Simulation summary

Calculations on a (100) slab of Cu1 Pd2 Zr1 (Pmmn) (9.1 Å film) with LDA yield a work function of 4.70 eV. Calculations on a (0001) slab of Co1 Mn3 (P6_3/mmc) (3.9 Å film) with r2SCAN yield a work function of 5.06 eV. Calculations on a (10-10) slab of In3 Ir2 Mg3 Pd1 (P-62m) (13.3 Å film) with PBEsol yield a work function of 4.18 eV. Calculations on Ge substituting for In in a sheet of InSiTe3 (1 in 6) with PBEsol yield a work function of 5.01 eV. Calculations on a (100) slab of Au1 Ba2 (I4/mcm) (7.8 Å film) with HSEsol yield a work function of 2.38 eV. Calculations on the (001) surface of CdSn4Te5 (I4/mmm) (15.5 Å film) with HSE06 (remark: doubtful) yield a work function of 4.46 eV. Calculations on the (100) surface of SrMnGe (P4/nmm) (4.0 Å film) with HSE06 (remark: doubtful) yield a work function of 3.31 eV. Calculations on the (100) surface of HfWTi2O8 (Cmmm) (9.9 Å film) with HISS (remark: doubtful: the cells may differ in a second way, such as a distortion that only some of them made, so their differences needn't come from the stated change) yield a work function of 4.88 eV. With rev-vdW-DF2, we obtain for a film with its surfaces parallel to the (001) planes of Ga4 Ir2 Sc3 (about 14 Å thick (on the ordered crystal's own axes), with Al for the outermost Ga) a work function of 4.47 eV. With r2SCAN, we obtain for a (100) slab of C49 HfGe2 (7.6 Å film) a work function of 4.67 eV. Calculations on a (001) film of HfCrP (about 8 Å thick, with Fe for the outermost Hf) with LDA (remark: doubtful) yield a work function of 4.93 eV. Calculations on a (001) slab of Mo3 N1 Pt2 (P4_132) (6.8 Å film) with r2SCAN yield a work function of 4.65 eV. With HSE06, we obtain for the (101) surface of Ca4AlSn3 (I4/mcm) (13.3 Å film) a work function of 3.11 eV. With optB88-vdW, we obtain for a (010) slab of Al1 Ga3 Pt2 Sc2 (Cm) (10.5 Å film) a work function of 4.65 eV. With PBEsol, we obtain for a (101) slab of Ba1 Fe2 Si2 (I4/mmm) (3.8 Å film) a work function of 4.62 eV. As measured, USi2 (phase not stated) has a work function of 3 eV (thermionic emission). With PBEsol+SOC, we obtain for a (11-20) slab of beta-USi2 (P6/mmm) (10.0 Å film) (remark: doubtful) a work function of 3.88 eV. With r2SCAN+SOC, we obtain for an isolated sheet of Mo2 S6 Ta1 a work function of 5.98 eV. Calculations on a (010) slab of Mg2 Si1 Zn1 (Amm2) (9.7 Å film) with MS-PBEl yield a work function of 4.06 eV. With rVV10, we obtain for an isolated sheet of Nb3 Se8 W1 (Cm) (2 layers) a work function of 5.56 eV. With r2SCAN+D3(BJ)-ATM, we obtain for a (110) slab of Ga1 Rh1 Ti1 V1 (F-43m) (6.5 Å film) a work function of 4.43 eV. Calculations on a (110) slab of Mn1 Ti2 V2 (I4/mmm) (8.5 Å film) with r2SCAN yield a work function of 4.70 eV. With PBEsol, we obtain for a (11-20) slab of Cu1 Ni1 Sb2 (P-3m1) (6.1 Å film) a work function of 4.68 eV. With PBEsol, we obtain for a (001) slab of In2 Pd1 Zr1 (Cmcm) (10.4 Å film) a work function of 4.13 eV. With HSE06, we obtain for the (101) surface of PdAg4Zn5 (P4/mmm) (9.1 Å film) a work function of 3.97 eV.